Calculated properties

compound  method  remark  result
amorphous Ta55Al45 oxide  r2SCAN+rVV10  a learned potential made the glass  density 6.19 g/cm³
amorphous Sn0.79Si0.14Ga0.07O1.965  r2SCAN+rVV10  a learned potential made the glass  density 5.832 g/cm³; Young's modulus 108.037 GPa; mean coordination of the cations 5.451; mean bond length 2.009 Å; formation energy -1.886 eV/atom
amorphous Si71Ca29 oxide  r2SCAN+rVV10  a learned potential made the glass  density 2.577 g/cm³; Young's modulus 64.020 GPa; mean coordination of the cations 4.605; mean bond length 1.927 Å; formation energy -3.082 eV/atom
amorphous Ge38Se62  r2SCAN+rVV10  a learned potential made the glass  density 4.41 g/cm³